Simulation summary

At the optB88-vdW//rev-vdW-DF2 level, HCOOH* dissociating to HCO* + OH* on Ru(10-15) carrying 1.8 preadsorbed ethylbenzene per square nanometre (1.69 nm² cell, PhEt: ethylbenzene) (remark: the same calculation in rev-vdW-DF2 missed its lab check on clean surfaces' barriers; any barrier to entering the layer is left out) shows an apparent activation barrier, referenced to the gas-phase reactant of -1.03 eV.
According to RPBE//rev-vdW-DF2, SiF4* → SiF3* + F* on Ir(100) has an apparent activation barrier, referenced to the gas-phase reactant of 1.34 eV.
According to rev-vdW-DF2, the reaction HCHO* → HCO* + H* on Mo(110) precovered with 8.9 Cl per nm² (1.12 nm² cell) (remark: this method missed its lab check on clean surfaces' barriers; the layer rearranges into a higher form than its reference, and a lower one may exist; any barrier to entering the layer is left out) has an apparent activation barrier, referenced to the gas-phase reactant of -0.10 eV.